According to LDA+U, KUF6 in R-3 (remark: doubtful; without LO-TO splitting) has a highest-frequency Γ mode without LO–TO splitting of 602 cm⁻¹.